First-principles data

Zr3B2N2 [R-3m] was studied in DFT-PBE, where its mass per unit volume equals 6.75 g/cm3, its decomposition energy (negative if stable) equals 19 meV per atom, its cohesive energy Ec equals 7.36 eV per atom and its density of states at the Fermi level equals 0.20 per eV per atom.
Within DFT (r2SCAN), ThNi₈BeSi₄ [Cc] is found to have a mass per unit volume of 8.07 g/cm3, a decomposition energy (negative if stable) of 75 meV per atom, a cohesive energy Ec of 5.26 eV per atom and a density of states at the Fermi level of 0.58 per eV per atom.
BaPdTe [F4̄3m] was studied in DFT-PBE, where its mass per unit volume equals 6.70 g/cm3, its decomposition energy (negative if stable) equals 197 meV per atom and its cohesive energy Ec equals 3.69 eV per atom.
Within r2SCAN+rVV10, monoclinic Ni₃Se₄ is found to have a mass per unit volume of 7.00 g/cm3, a decomposition energy (negative if stable) of 34 meV per atom, a cohesive energy Ec of 3.99 eV per atom and a density of states at the Fermi level of 0.42 per eV per atom. When it is measured, the density is 6.96 g/cm³ (wilkmanite, X-ray density).
ordered Na₀.₄Li₀.₆BO₂ [I4̄] was studied in DFT (r2SCAN), where its mass per unit volume equals 3.01 g/cm3, its decomposition energy (negative if stable) equals 67 meV per atom and its cohesive energy Ec equals 5.76 eV per atom.
Within DFT (r2SCAN), PdBF5 [Imm2] is found to have a mass per unit volume of 3.76 g/cm3, a decomposition energy (negative if stable) of 86 meV per atom and a cohesive energy Ec of 4.34 eV per atom.
Within r2SCAN+rVV10, NaCuCr₂Se₄ [R3m] is found to have a mass per unit volume of 5.36 g/cm3, a decomposition energy (negative if stable) of 28 meV per atom and a cohesive energy Ec of 3.78 eV per atom.
Ba2Sr3Cl9 [C2] was studied in r2SCAN+rVV10, where its mass per unit volume equals 3.24 g/cm3, its decomposition energy (negative if stable) equals 58 meV per atom and its cohesive energy Ec equals 4.39 eV per atom.